r2SCAN+rVV10 gives Fe$_{2}$MnCl$_{7}$ in P$\bar{1}$ a cell volume per atom of 21.0 A^3/atom. r2SCAN+rVV10 predicts that BaH$_{3}$BO$_{4}$ in R3 has a calculated density of 3.87 g/cc, a ΔE vs. competing phases of 52 meV/atom and a crystal binding energy relative to isolated atoms of 5.02 eV per atom.